When an O atom (bonded to 2 In and 2 Zn; 2.68 Å from the defect) at an O vacancy holding one H (charge +1; as H on metal; the missing O was bonded to 3 In and 1 Ga; nearest metals Ga at 1.9 Å, In at 2.3 Å, In at 2.4 Å, In at 2.5 Å and In at 3.0 Å) in InGaZnO4 (amorphous, low density, 5.53 g/cm³) is calculated with r2SCAN meta-GGA (remark: such values missed their lab check; a learned potential made the glass), the oxygen-17 quadrupolar coupling C_Q is -1.66 MHz and the EFG tensor asymmetry is 0.85.